Calculated properties

According to r2SCAN, a Ga atom (bonded to 4 O; 3.22 Å from the defect) at interstitial H (charge -1; as a hydroxyl; nearest metals Zn at 2.5 Å, Zn at 2.6 Å, Ga at 2.7 Å, Zn at 2.8 Å and Ga at 3.2 Å) in amorphous InGaZnO4 cooled from the melt at 3 K/ps (remark: such values missed their lab check; a learned potential made the glass; metals trap two of the electrons, and in HSE06 such forms are almost never as stable as charge +1; includes a lasting rearrangement of the glass; the sign means little, as η is near 1) has a ⁷¹Ga quadrupolar coupling constant C_Q of 8.3 MHz and an EFG asymmetry parameter η of 0.92. According to r2SCAN ΔSCF on r2SCAN+rVV10 geometries, a Cl atom (in Cl2HOZr; bonded to Zr; one of 2 alike) of the adsorbed product of the step O-ZrCl3* + H2O → O-ZrCl2(OH)* + HCl (earlier: ZrCl4 binds at O-H and loses Cl as HCl) on α-cristobalite SiO2(101) surface with 4.9 single silanol groups per nm² (coverage 0.61 per nm²) (remark: not checked against measurements; the product may have lower forms) has a chemical shift ΔEb of the chlorine 2p3/2 binding energy relative to chlorine bonded to zirconium in ZrCl4 vapour of -1.83 eV, an initial-state term of ΔEB(Cl 2p3/2) relative to Cl attached to Zr in ZrCl4 gas of -1.37 eV and a final-state effect on the Cl 2p3/2 core-electron binding energy shift from Cl bonded to Zr in gaseous ZrCl4 of -0.46 eV.